{"formula": "Al(Me-amd) adsorbed on Cu(111)", "case": "Me-amd: N,N'-dimethylacetamidinate", "xc": "optB88-vdW//rev-vdW-DF2", "remark": "the same calculation in rev-vdW-DF2 missed its lab check", "E_f (vs. Al(s), CH4(g), NH3(g), H2(g)) [eV]": 2.28}
{"formula": "cubic cobalt disilicide (CoSi2)", "sg": "Fm-3m", "case": "Sb dissolved, chemical-potential range limited by precipitation of the pure elements or by vacancies forming spontaneously, without other compounds as competing phases", "xc": "r²SCAN", "remark": "this method missed its lab check; this route is in doubt", "equilibrium activation energy Q for diffusion via Si vacancies in the Co-rich limit, measured from its lowest-energy site [eV]": 3.21, "activation energy for Si-vacancy-mediated diffusion at equilibrium under Si-rich conditions, referenced to the most stable site [eV]": 3.83}